Formula & Space group & System & Theory & a-axis length [Å] & Unit-cell parameter c [Å] & Density [g/cm^3] & Average nearest-neighbor distance [Å] & Minimum first-shell distance around Se [Å] & Longest center-to-vertex distance in the Se coordination polyhedron [Å] \\
\hline
PbSn4SeTe4 & I4/mmm & -1% biaxial strain in the (001) plane & DFT (PBEsol) & 4.375 & 31.32 & 7.046 & 3.062 & 2.981 & 3.093 \\